Computed values

crystal & system & theory & In-N Wiberg bond order (bond to the leaving group) & intrinsic atomic orbital charge on the central In [e] & intrinsic atomic orbital charge on the leaving N [e] \\
\hline
the transition state in the aqueous cleavage of the In-N bond of In(OH)2(H2O)-NH2 (a cluster model of InN) by acid hydrolysis with H3O⁺ & 3 further explicit waters, etchant at 1 mol/L, hydrolysis; at this point: In-N breaks & ωB97M-V/SMD//B3LYP-D4 & 0.11 & 1.62 & -0.84 \\